DFT results

compound & symmetry & case & method & remark & ⁷⁵As isotropic hyperfine coupling constant a$_{iso}$ [MHz] & b(⁷⁵As) (anisotropic hf term, A∥ = a + 2b) [MHz] \\
\hline
zinc-blende GaAs & F$\bar{4}$3m, no. 216 & ($\mathrm{Ga_{As}}$ + $\mathrm{N_{As}}$) complex, charge +1, spin 1/2, about C1 symmetry, nucleus: As with 4 Ga at 2.44 to 2.47 Å, 4.16 Å from the atom with the most spin & r²SCAN on HSE06 geometries & the isotropic part lacks core polarization; in a test radical the isotropic part was over 25% off the all-electron value & 23.6 & 18.1 \\